When a neutral Ga vacancy (site 3 of 3) in Ga3Al4P4As3 (R3m) (42-atom cell, from the pure elements) is calculated with GGA-PBEsol (remark: doubtful), the formation energy E_f is 3.4 eV.

We ran DFT-LDA on the InIr(100) surface (No. 12) (thickness t = 6.5 Å) (remark: doubtful: the cells may differ in a second way, such as a distortion that only some of them made, so their differences needn't come from the stated change) and found that its DOS near E_F (about ±0.2 eV) is 0.651 states/eV per atom.

When neutral H_i in ZrCuBr6 (No. 5) (cell size N_atoms = 32) is calculated with r2SCAN+D3(BJ)-ATM, the calculated largest eigenvalue gap in the neighborhood of the Fermi level is 1.770 eV and the calculated HOMO-LUMO gap is 0.000 eV.

We ran DFT-LDA on neutral Vac_Al (site 3 of 3) in Al6PAs5 (No. 115) (cell size N_atoms = 48) (remark: doubtful: the cell, or its vacuum, may be too small for this result) and found that its calculated largest eigenvalue gap in the neighborhood of the Fermi level is 0.702 eV.